DFT results

Within DFT-PBEsol, interstitial F in the coincidence interface between Ta-terminated WC-type TaN(0001) and Si-terminated NiSi₂(111) (one solute atom per 0.88 nm², matched at 7:12 surface cells, rotated by 10.9°, TaN strained by -1% and -1%) (remark: the same calculation in r2SCAN missed its lab check; an idealized interface, with no sites tried inside the TaN; the conductor would break within itself first) is found to have an effect of solute on work of separation, per solute atom, Rice-Wang (positive = cohesion-enhancing, negative = embrittling), TaN-side fracture surface carrying the solute of -2.74 eV.
Nb on Hf's site next to Sr on Hf's site in monoclinic HfO2 (P21/c) (charge -2, spin 1/2, about C1 symmetry, nucleus: Hf with 7 O at 2.04 to 2.25 Å, 3.55 Å from the atom with the most spin) was studied in DD-PBE0 on HSE06 geometries, where its Voronoi spin population of the atom equals 0.001 electrons.
Within r²SCAN with semicore states, a Ga atom (bonded to 4 O at 1.84 to 1.87 Å) (the higher in coupling of 2 such) in amorphous In-Ga-Zn oxide (In:Ga:Zn = 2:3:1) (defect-free, quenched sample 5) (remark: such values missed their lab check; a learned potential made the glass) is found to have a ⁷¹Ga NMR quadrupolar coupling parameter C_Q of -5.2 MHz.
An Ir dopant on a Si site in α-quartz SiO₂ (charge -1, spin 1, about C2 symmetry, nucleus: O with 2 Si at 1.60 to 1.62 Å, 4.34 Å from the atom with the most spin, mean of 2 alike) was studied in PBEsol on HSE06 geometries, where its isotropic hyperfine parameter a for ¹⁷O equals -1.62 MHz, its electron–nuclear dipolar coupling constant T for ¹⁷O (A∥ = A_iso + 2T) equals -0.52 MHz, its ¹⁷O quadrupolar coupling constant CQ equals -4.68 MHz and its Voronoi spin population of the atom equals 0.006 electrons.
subsurface interstitial N under the Mo(111) surface (the most weakly bound atom of an adsorbed layer of 9.7 N atoms/nm² (5 per cell), with the others left on the surface, most stable site 2.15 to 4.3 Å deep) was studied in BEEF-vdW on rescaled rev-vdW-DF2 geometries (remark: the same calculation in rev-vdW-DF2 missed its lab check on pure metals; the layer reconstructs the surface, and other reconstructions may be lower), where its energy difference ΔE with respect to N at the surface adsorption site equals 1.25 eV.
Within RPBE//r²SCAN+rVV10, the etch step (*Ge)2GeI2 → the surface without it + GeI2(g) (GeI2 leaving; once the site has reacted with 1 HI) on Ge(111), with one H on each top Ge atom (1.25 nm² cell) (remark: r2SCAN+rVV10 missed its lab check on desorption; the product is barely a minimum) is found to have an E_des of the gaseous product of -0.38 eV.
The band of the symmetric Ru-F stretch of F bonded to two Ru (one mode per cell) at the reacting site after the step WF6 → WF5* + F* on Ru(0001), with a quarter layer of O in hcp hollows (2×2) (1.0 nm² cell) was studied in DFT-PBEsol (remark: such values missed their lab check in r2SCAN+rVV10; the product may have lower forms), where its wave number (harmonic) equals 415 cm⁻¹.
Within DD-PBE0 on HSE06 geometries, a Sr dopant on an Al site in wurtzite AlN (charge 0, spin 1/2, about Cs symmetry, nucleus: Al with 4 N at 1.87 to 1.90 Å, 3.2 Å from the atom with the most spin, mean of 2 alike) is found to have a quadrupole coupling constant CQ(²⁷Al) of 2.49 MHz and a Voronoi spin population of the atom of -0.001 electrons.